Computed values

With r²SCAN+U+rVV10, we obtain for Cr3H9S2O15 [P1] an electron effective mass of 8.10 m_e.
Calculations on CaNa2O6Os [#14] with r²SCAN yield an electron effective mass of 0.91 m_e.
With r²SCAN, we obtain for K2Np3O12Ti [#166] an electron effective mass of 3.70 m_e.
With r²SCAN+rVV10, we obtain for K2MnGeTe4 [I-42m] an electron effective mass of 0.39 m_e.